| formula | case | functional | remark | 298 K enthalpy referenced to the isolated reactants [kJ mol⁻¹] |
|---|---|---|---|---|
| product complex of the gas-phase protolysis Rh(C2H4)2(acac) + CH3OH → Rh(C2H4)2(CH3O) + Hacac | singlet; Hacac: acetylacetone (enol), acac: acetylacetonate | PW6B95-D3(BJ)//ωB97X-D3(BJ) | not checked against measurements | 59.8 |
| NbBr<sub>4</sub>···SiH<sub>3</sub>Br product complex formed by gas-phase abstraction from NbBr<sub>5</sub> by SiH<sub>3</sub> | multiplicity: doublet | PBE0-D3(BJ)//ωB97X-D3(BJ) | not checked against measurements | -187.4 |
| the reactant complex of the gas-phase reaction HfI4 + Si(NH2)(OSiH3)3 → Hf(NHSi(OSiH3)3)I3 + HI | singlet; second reactant: a molecular model of an amino group on oxide; surface modeled: silicon oxynitride | PBE0-D3(BJ)//ωB97X-D3(BJ) | not checked against measurements | -119.5 |
| reactant complex of the gas-phase oxidative addition Rh(acac)(CO) + H2O → RhH(acac)(OH)(CO) | singlet; acac: acetylacetonate | PBE0-D3(BJ)//ωB97X-D3(BJ) | not checked against measurements | -97.5 |
| exit-channel complex of the gas-phase Al(C<sub>2</sub>H<sub>5</sub>)<sub>3</sub> + Al(CH<sub>3</sub>)<sub>3</sub> → Al(C<sub>2</sub>H<sub>5</sub>)<sub>2</sub>(CH<sub>3</sub>) + Al(C<sub>2</sub>H<sub>5</sub>)(CH<sub>3</sub>)<sub>2</sub> ligand exchange | 2S+1 = 1 | PW6B95-D3(BJ)//ωB97X-D3(BJ) | not checked against measurements | -97.3 |
| initial complex formed between RhCl(PF3) and H2 in the gas phase before the oxidative-addition step that yields RhH2Cl(PF3) | triplet spin state | ωB97M-V//ωB97X-D3(BJ) | not checked against measurements | -16.1 |
| the product complex of the gas-phase abstraction ReCl5 + SiH3 → ReCl4 + SiH3Cl | quartet | PBE0-D3(BJ)//ωB97X-D3(BJ) | not checked against measurements; strong spin-orbit coupling is left out | -226.0 |
| product complex of the vapor-phase ligand redistribution Ga(C2H5)3 + AlCl3 → Ga(C2H5)2Cl + Al(C2H5)Cl2 | spin multiplicity 1 | PBE0-D3(BJ)//ωB97X-D3(BJ) | not checked against measurements | -152.8 |
| reactant complex of the gas-phase ligand exchange Ir(acac)(cod) + BH3 → IrH(cod) + BH2OC(CH3)(CHC(CH3)(O)) | singlet; acac: acetylacetonate, cod: 1,5-cyclooctadiene | r²SCAN-D4//ωB97X-D3(BJ) | not checked against measurements | -61.9 |
| reactant complex of the gas-phase oxidative addition Rh(EtCp) + HCl → RhH(EtCp)Cl | triplet state | PW6B95-D3(BJ)//ωB97X-D3(BJ) | not checked against measurements | -47.5 |
| reactant complex of the gas-phase reaction Si(OCH3)3(CH2CH2CH3) + Si(OH)3(Si(OH)3) → Si(OCH3)2(Si(OH)3)(CH2CH2CH3) + Si(OH)3(OCH3) | singlet; second reactant: a molecular model of an oxygen vacancy, which is an Si-Si bond; surface modeled: silica | PBE0-D3(BJ)//ωB97X-D3(BJ) | not checked against measurements | -53.5 |
| reactant complex of the gas-phase abstraction Si(CH3)3(N(CH3)2) + OH → Si(CH3)3(N(CH2)(CH3)) + H2O | multiplicity: doublet | PBE0-D3(BJ)//ωB97X-D3(BJ) | not checked against measurements | -40.3 |
| an intermediate of the gas-phase ligand exchange Ir(MeCp)(chd) + AlH3 → IrH(chd) + AlH2(MeCp) | singlet, with both the old and the new bonds; chd: 1,3-cyclohexadiene | PBE0-D3(BJ)//ωB97X-D3(BJ) | not checked against measurements | -100.7 |
| reactant complex of the gas-phase ligand exchange MoH2Cp2 + Al(CH3)2Cl → MoHCp2Cl + AlH(CH3)2 | 2S+1 = 1 | PBE0-D3(BJ)//ωB97X-D3(BJ) | not checked against measurements | -90.3 |
| exit-channel complex of the gas-phase CrO<sub>2</sub>Cl<sub>2</sub> + Al(CH<sub>3</sub>)<sub>3</sub> → CrO<sub>2</sub>(CH<sub>3</sub>)Cl + Al(CH<sub>3</sub>)<sub>2</sub>Cl ligand exchange | 2S+1 = 1 | PW6B95-D3(BJ)//ωB97X-D3(BJ) | not checked against measurements | -159.3 |
| reactant complex of the gas-phase ligand exchange Rh(CH2CHCHCH2)Cp + AlCl3 → Rh(CH2CHCHCH2)Cl + AlCpCl2 | 2S+1 = 1 | PW6B95-D3(BJ)//ωB97X-D3(BJ) | not checked against measurements | -115.6 |
| the product complex of the gas-phase abstraction NbF5 + SiCl3 → NbF4 + SiCl3F | doublet | r²SCAN-D4//ωB97X-D3(BJ) | not checked against measurements | -107.7 |
| association complex formed by RuF5 and Al(CH3)3 in the gas phase before they exchange ligands to yield Ru(CH3)F4 and Al(CH3)2F | quartet spin state | r²SCAN-D4//ωB97X-D3(BJ) | not checked against measurements | -121.0 |
| exit-channel complex of the gas-phase Zn(C<sub>2</sub>H<sub>5</sub>)<sub>2</sub> + BH<sub>3</sub> → ZnH(C<sub>2</sub>H<sub>5</sub>) + BH<sub>2</sub>CH<sub>2</sub>CH<sub>3</sub> ligand exchange | 2S+1 = 1 | PBE0-D3(BJ)//ωB97X-D3(BJ) | not checked against measurements | -167.2 |
| exit-channel complex of the gas-phase TaBr<sub>5</sub> + AlI<sub>3</sub> → TaBr<sub>4</sub>I + AlBrI<sub>2</sub> ligand exchange | 2S+1 = 1 | r²SCAN-D4//ωB97X-D3(BJ) | not checked against measurements | -73.8 |
| product complex of the gas-phase ligand exchange Mo(CH2CHCH2)Cp(CO)2 + AlH3 → MoHCp(CO)2 + AlH2(CH2CHCH2) | 2S+1 = 1 | r²SCAN-D4//ωB97X-D3(BJ) | not checked against measurements | -106.9 |
| MoCl<sub>3</sub>···CH<sub>3</sub>Cl product complex formed by gas-phase abstraction from MoCl<sub>4</sub> by CH<sub>3</sub> | on the quartet potential energy surface | PBE0-D3(BJ)//ωB97X-D3(BJ) | not checked against measurements | -43.7 |
| reactant complex (RC) of the oxidative addition Co(CO)<sub>3</sub>(g) + N<sub>2</sub>H<sub>4</sub>(g) → Co(NH<sub>2</sub>)<sub>2</sub>(CO)<sub>3</sub>(g) | multiplicity: doublet | PW6B95-D3(BJ)//ωB97X-D3(BJ) | not checked against measurements | -63.2 |
| reactant complex of the gas-phase ligand exchange Ir(acac)(CO)2 + Al(CH3)3 → Ir(CH3)(CO)2 + Al(acac)(CH3)2 | singlet; acac: acetylacetonate | PW6B95-D3(BJ)//ωB97X-D3(BJ) | not checked against measurements | -51.7 |